DFT results

amorphous SiO2 with 4.1 OH per nm², etch step (*O)SiF3 + Cl2(g) → *OCl + SiClF3(g) (Cl2 breaking the last Si-O back bond; once the site has reacted with 1 HF), at the Si that starts bonded to F at 1.56, F at 1.57, F at 1.58 and O at 1.59 Å, whose 1.59 Å bond breaks, 1.45 nm² cell by r2SCAN+rVV10 (remark: one patch of a glass that a learned potential made; one site of one small amorphous model; the surface is metastable, as it has a lower form) => calculated E<sub>gap</sub> (thin slab, incl. surface states, before reaction) 6.34 eV, calculated E<sub>gap</sub> (thin slab, incl. surface states, TS) 0.96 eV, calculated E<sub>g</sub> (thin slab with surface states, after the step, any gaseous product desorbed) 4.22 eV